Calculated properties

Co$_{2}$AgCu$_{2}$In [P-6m2, hexagonal] by GGA-PBEsol → net magnetic moment 0.44 μB/atom
CePd2Zn3 [P6/mmm] by LDA → net magnetic moment 0.14 μB/atom
BaIrGeO6 [P312], +1% biaxial strain in the (0001) plane by GGA-PBEsol → net magnetic moment 0.20 μB/atom
B2 TiAu [Pm-3m], at 2.5 GPa by r²SCAN (remark: doubtful) → net magnetic moment 0.55 μB/atom
ScFeC$_{2}$ [Amm2, orthorhombic], with the lattice vectors of ErFeC$_{2}$ by LDA+U → net magnetic moment 0.08 μB/atom
Fe$_{3}$CoPdMn [P3m1, trigonal] by GGA-PBEsol → net magnetic moment 2.05 μB/atom
FeZnZr2O6 [R3] by GGA-PBEsol → net magnetic moment 0.40 μB/atom
Mg$_{6}$MnAs$_{2}$ [P-62m, hexagonal], +1.5% uniaxial strain parallel to [0001] by HSE12s → net magnetic moment 0.48 μB/atom
Nb$_{3}$CrC$_{2}$N$_{2}$ [P3m1, trigonal] by r²SCAN → net magnetic moment 0.29 μB/atom
HfPdMn [I4mm] by LDA (remark: not the ground state) → net magnetic moment 1.07 μB/atom
NiCo$_{6}$Ge [P-6m2, hexagonal], +1.5% equibiaxial strain in (0001) by r²SCAN → net magnetic moment 1.37 μB/atom
CrZn12 [Im-3] by PBEsol+SOC (remark: not the ground state) → net magnetic moment 0.20 μB/atom
Ru$_{3}$AgCo$_{3}$ [R3m, rhombohedral] by GGA-PBEsol → net magnetic moment 0.51 μB/atom
Ca$_{2}$MnO$_{3}$ [Immm, orthorhombic], +1.2% uniaxial strain parallel to [010] by LDA → net magnetic moment 0.00 μB/atom
SrCrO2 [P4/mmm] by optPBE-vdW → net magnetic moment 0.00 μB/atom
MnAg$_{2}$Sn [Fm-3m, cubic], with the lattice vectors of MnPd$_{2}$Sn by OFR2 → net magnetic moment 1.01 μB/atom
W$_{3}$CoNi$_{4}$ [P4/mmm, tetragonal] by SCAN → net magnetic moment 0.29 μB/atom
Mn$_{2}$W$_{5}$ [C2/m, monoclinic] by mBEEF → net magnetic moment 0.56 μB/atom
CuAlF$_{6}$ [P-3, trigonal] by GGA-PBEsol (remark: doubtful) → net magnetic moment 0.08 μB/atom
Ag$_{2}$CrO$_{2}$ [P-3m1, trigonal], UUD spin structure by r²SCAN → net magnetic moment 0.18 μB/atom
Ni$_{8}$CuAu$_{3}$ [P-6m2, hexagonal] by GAM (remark: doubtful) → net magnetic moment 0.36 μB/atom
Sc$_{6}$IrCo$_{5}$ [Cmmm, orthorhombic], +1.5% uniaxial strain parallel to [001] by r²SCAN → net magnetic moment 0.11 μB/atom
Ca2CoZnO6 [C2/m] by r²SCAN → net magnetic moment 0.30 μB/atom
Cs$_{2}$NaCrF$_{6}$ [Fm-3m, cubic] by r²SCAN → net magnetic moment 0.30 μB/atom
Co5Pd [P-3m1] by N12 → net magnetic moment 1.38 μB/atom
Y$_{2}$Mo$_{2}$O$_{7}$ pyrochlore, +1.6% uniaxial strain parallel to [001] by r²SCAN → net magnetic moment 0.36 μB/atom
Hf$_{2}$Re$_{3}$Fe [R-3m, rhombohedral] by GGA-PBEsol → net magnetic moment 0.38 μB/atom
Ni$_{2}$CoGaO$_{6}$ [R3, rhombohedral] by HSE → net magnetic moment 0.20 μB/atom
KNiCl$_{3}$ [Pm-3m, cubic], with the lattice vectors of KHgCl$_{3}$ by PBEsol+SOC → net magnetic moment 0.37 μB/atom
Mo$_{2}$Fe$_{3}$Ni$_{4}$ [C2/m, monoclinic] by r²SCAN (remark: doubtful) → net magnetic moment 0.76 μB/atom
ludlockite PbFe$_{4}$As$_{10}$O$_{22}$, +0.5% equibiaxial strain in (001) by LDA (remark: not the ground state) → net magnetic moment 0.54 μB/atom
MnGeO4 [C2/m] by r²SCAN → net magnetic moment 0.50 μB/atom